First-principles data

We ran HSE06 hybrid DFT on In on Si's site next to S on Si's site in diamond cubic Si (Fd-3m) (charge 0, spin 1/2, about C3v symmetry, nucleus: Si with 4 Si at 2.35 to 2.36 Å, 3.86 Å from the atom with the most spin, mean of 3 alike) (remark: probably depends on the cell's size; the isotropic part lacks core polarization) and found that its smallest-magnitude principal value of the ²⁹Si hyperfine tensor is -12.6 MHz, its ²⁹Si principal hyperfine coupling constant (intermediate in magnitude) is -12.9 MHz and its silicon-29 hyperfine interaction along the principal axis of strongest coupling is -14.7 MHz.
We ran HSE06 hybrid DFT on substitutional Ag on the Si site in beta-silicon nitride (charge 0, spin 3/2, about Cs symmetry, nucleus: Si with 4 N at 1.72 to 1.73 Å, 1.73 Å from the atom with the most spin, the lower in axial coupling's size of 2 such) (remark: the isotropic part lacks core polarization) and found that its smallest-magnitude principal value of the ²⁹Si hyperfine tensor is 6.64 MHz, its ²⁹Si principal hyperfine coupling constant (intermediate in magnitude) is 7.65 MHz and its silicon-29 hyperfine interaction along the principal axis of strongest coupling is 8.20 MHz.
When a native Si interstitial in 4H-silicon carbide (4H polytype, charge +1, spin 1/2, about C1 symmetry, nucleus: Si with 4 C at 1.82 to 2.02 Å and 1 Si at 2.36 Å, with the most spin) is calculated with HSE06 hybrid DFT (remark: this charge is never the stable one; probably depends on the cell's size; sensitive to the k-mesh; rough, as it's sensitive to the k-mesh; the isotropic part lacks core polarization), the smallest-magnitude principal value of the ²⁹Si hyperfine tensor is -21.3 MHz, the ²⁹Si principal hyperfine coupling constant (intermediate in magnitude) is -22.0 MHz and the silicon-29 hyperfine interaction along the principal axis of strongest coupling is -39.4 MHz.
When C on O's site next to interstitial Na in alpha-quartz SiO2 (P3221) (charge 0, spin 1/2, about C1 symmetry, nucleus: Si with 3 O at 1.60 to 1.65 Å and 1 C at 1.85 Å, part of the defect, 1.85 Å from the atom with the most spin) is calculated with HSE06 hybrid DFT (remark: the isotropic part lacks core polarization), the smallest-magnitude principal value of the ²⁹Si hyperfine tensor is 40.0 MHz, the ²⁹Si principal hyperfine coupling constant (intermediate in magnitude) is 43.0 MHz and the silicon-29 hyperfine interaction along the principal axis of strongest coupling is 44.7 MHz.
We ran HSE06 hybrid DFT on a pair made of substitutional Al on the Si site and substitutional Y on the Hf site in zircon-type hafnium silicate (charge -1, spin 1/2, about Cs symmetry, nucleus: Si with 4 O at 1.62 to 1.63 Å, 3.49 Å from the atom with the most spin, mean of 2 alike) (remark: the isotropic part lacks core polarization) and found that its smallest-magnitude principal value of the ²⁹Si hyperfine tensor is 0.54 MHz, its ²⁹Si principal hyperfine coupling constant (intermediate in magnitude) is 1.50 MHz and its silicon-29 hyperfine interaction along the principal axis of strongest coupling is 1.59 MHz.
We ran HSE06 hybrid DFT on substitutional Ni on the Si site in orthorhombic disilicon dinitride oxide (Cmc2$_{1}$) (charge -2, spin 1, about C1 symmetry, nucleus: Si with 1 O at 1.57 Å and 3 N at 1.74 to 1.75 Å, 3.06 Å from the atom with the most spin) (remark: the isotropic part lacks core polarization) and found that its smallest-magnitude principal value of the ²⁹Si hyperfine tensor is -7.21 MHz, its ²⁹Si principal hyperfine coupling constant (intermediate in magnitude) is -7.55 MHz and its silicon-29 hyperfine interaction along the principal axis of strongest coupling is -9.91 MHz.